First-principles data

1. MoFe<sub>2</sub>B<sub>4</sub> (Immm, no. 71): PBEsol magnetic moment 0.20 μB/atom
2. B2 uranium monoarsenide, (110) surface plane, 12.2 Å thin film: LDA magnetic moment 1.24 μB/atom